First-principles data

transition-state theory on HSE06-D3(BJ)//r2SCAN+rVV10 run on H/Si(110) surface, H-covered everywhere but the reaction site, reaction Br* + H* → HBr(g) (recombinative desorption) at two bonded surface atoms (Si-Br and Si-H), 1.25 nm² cell (remark: r2SCAN+rVV10 missed its lab check on barriers; the products lie above the transition state; the saddle may be that of another motion) finished: log₁₀ of the first-order rate constant for barrier crossing at 400 °C, in s⁻¹ = -7.5, log₁₀ of the first-order rate constant for barrier crossing at 600 °C, in s⁻¹ = -2.7, log₁₀ of the first-order rate constant for barrier crossing at 800 °C, in s⁻¹ = 0.4, log₁₀ of the first-order rate constant for barrier crossing at 1000 °C, in s⁻¹ = 2.4
PBE0-D3(BJ) run on gaseous AlH3(NEtMe2) finished: interatomic distance between the central aluminum atom and the hydrogen atom of the ligand = 1.605 Å, interatomic distance between the central aluminum atom and the nitrogen atom of the ligand = 2.060 Å, partial charge on the central Al from IAO population analysis = 0.50 e, QTAIM atomic charge q(Al) at the central atom = 2.27 e
transition-state theory on rev-vdW-DF2//r2SCAN+rVV10 run on a-SiO2, surface OH number density = 4.1 per nm², etch step (*O)2SiF2 + HCl(g) + H2O(g) → (*O)SiClF2 + *OH + H2O(g) (HCl breaking the Si-O back bond, with H2O as the proton's relay; once the site has reacted with 1 HF), at a site where one Si atom starts bonded to F at 1.57, F at 1.58, O at 1.59, O at 1.61 Å, 1.45 nm² cell (remark: r2SCAN+rVV10 missed its lab check on barriers; one patch of a glass that a learned potential made; one site of one small amorphous model; the products lie above the transition state; the surface is metastable, as it has a lower form) finished: log10 k_ads→TS (s⁻¹) at 25 °C, adsorbed state as reactant = -5.4, log10 k_ads→TS (s⁻¹) at 250 °C, adsorbed state as reactant = 1.7, log10 k_ads→TS (s⁻¹) at 600 °C, adsorbed state as reactant = 5.5
r2SCAN on r2SCAN+rVV10 geometries run on 0.5 ML O(3-fold hollow)/Mo(110)-(2×1), C atom (in C6H6, which has no bond to the surface; bonded to H and 2 C; one of 6 alike) of reacted (benzene)(1,3-cyclohexadiene)ruthenium (split into C6H8Ru (on Mo and O) and C6H6 (with no bond to the surface)), coverage 0.89 per nm² (remark: other products may be lower) finished: Bader effective charge of carbon in the ground state = -0.04 e, range of initial-state C 1s core-level shifts among like atoms (max − min) = 0.06 eV
HSE06 run on 4H-silicon carbide (space group P63mc, no. 186), substitutional Nb impurity at the Si site, on the quasi-cubic site of Si, net spin 1 μB at charge 0 and 2 μB at charge -1 (remark: such energies were too low in their lab check) finished: vertical photoionization energy for electron emission from charge state -1 = 0.69 eV, vertical emission energy for radiative capture of a hole by the defect in charge state -1 = 2.45 eV
ωB97X-D3(BJ) run on product complex of the gas-phase reaction Hf(CH3O)(MeCp)2(CH3) + B(OH)(OSiH3)2 → Hf(OB(OSiH3)2)(MeCp)2(CH3) + CH3OH, singlet; second reactant: a molecular model of boron's hydroxyl; surface modeled: silica finished: entropy change from the isolated reactants at 298 K and 1 bar = -180.2 J/(mol K), Hirshfeld charge of the first reactant fragment = 0.18 e
LDA run on polar orthorhombic (Pca21) ZrO2 with La on 6.25% of the cation sites, Ti on 3.12% of the cation sites and compensating vacancies on 1.56% of the O sites, stress-free, one quasi-random Zr29La2TiO63 cell, single domain, axis 1 the long one and 3 along the polarization as counted from fluorite (remark: not checked against measurements) finished: elastic constant C44 = 78 GPa, elastic constant C55 = 75 GPa, elastic constant C66 = 107 GPa
LDA on r2SCAN+rVV10 geometries run on free-standing ZrO2 slab (parent phase: tetragonal P42/nmc, orientation: (112), cation layers: 8), indexed on a 3.6 × 3.6 × 5.2 Å cell, bare (remark: not checked against measurements; it may have no barrier to the lower form; only metastable) finished: specific surface energy (mean of both faces) = 1.80 J/m^2, relative energy with the bulk monoclinic (P21/c) phase set to zero = 573.3 meV per cation, vacuum-level difference ΔE_vac between the two sides (absolute value) = 0.02 eV